First-principles data

- AlIn3As4 (#215), holes: r2SCAN + SOC (remark: The undoped crystal's own electrons and holes change the coefficient by 10 μV/K or more up to 10¹⁸ per cm³ at 900 K, and the second set's often at heavier doping and lower temperature too. Those values hang on the gap, and on giving electrons and holes the same relaxation time. r2SCAN usually makes a gap too narrow. HSE06 gives these bands a gap of 0.93 eV) maximum power factor divided by relaxation time at 300 K 9.0 ×10¹⁰ W/(m K² s), maximum power factor divided by relaxation time at 600 K 33 ×10¹⁰ W/(m K² s), maximum power factor divided by relaxation time at 900 K 66 ×10¹⁰ W/(m K² s)
- Ga2TeSe2 (#109), electrons: HSE06 + SOC peak thermoelectric power factor per relaxation time at 300 K for a thermopower magnitude of 100 μV/K or more 12 ×10¹⁰ W/(m K² s)
- CdAg2SiTe3S (#8), holes: HSE06 + SOC maximum power factor divided by relaxation time at 300 K 9.3 ×10¹⁰ W/(m K² s), maximum power factor divided by relaxation time at 600 K 28 ×10¹⁰ W/(m K² s), maximum power factor divided by relaxation time at 900 K 44 ×10¹⁰ W/(m K² s)
- KF (Fm-3m), holes: HSE06 + SOC (remark: The holes are so heavy that they may hop rather than move in bands, which the calculation assumes) maximum power factor divided by relaxation time at 300 K 42 ×10¹⁰ W/(m K² s), maximum power factor divided by relaxation time at 600 K 53 ×10¹⁰ W/(m K² s), maximum power factor divided by relaxation time at 900 K 50 ×10¹⁰ W/(m K² s)
- Hg2AgBSe4 (#82), holes: r2SCAN + SOC (remark: The undoped crystal's own electrons and holes change the coefficient by 10 μV/K or more up to 10¹⁸ per cm³ at 300 K, up to 10¹⁹ at 600 K and up to 10²⁰ at 900 K, and the second set's often at heavier doping and lower temperature too. Those values, of which some even have their sign reversed, hang on the gap, and on giving electrons and holes the same relaxation time. r2SCAN usually makes a gap too narrow. HSE06 gives these bands a gap of 0.59 eV) peak thermoelectric power factor per relaxation time at 300 K for a thermopower magnitude of 100 μV/K or more 18 ×10¹⁰ W/(m K² s)
- Zr3Ba4O10 (#139), electrons: r2SCAN + SOC maximum power factor divided by relaxation time at 300 K 6.3 ×10¹⁰ W/(m K² s), maximum power factor divided by relaxation time at 600 K 19 ×10¹⁰ W/(m K² s), maximum power factor divided by relaxation time at 900 K 37 ×10¹⁰ W/(m K² s)
- Ba2SnSbP (P21/m), electrons: HSE06 + SOC peak thermoelectric power factor per relaxation time at 600 K for a thermopower magnitude of 100 μV/K or more 8.5 ×10¹⁰ W/(m K² s), peak thermoelectric power factor per relaxation time at 900 K for a thermopower magnitude of 100 μV/K or more 19 ×10¹⁰ W/(m K² s)
- magnesium metastannate (#161), holes: r2SCAN + SOC maximum power factor divided by relaxation time at 300 K 28 ×10¹⁰ W/(m K² s), maximum power factor divided by relaxation time at 600 K 41 ×10¹⁰ W/(m K² s), maximum power factor divided by relaxation time at 900 K 42 ×10¹⁰ W/(m K² s)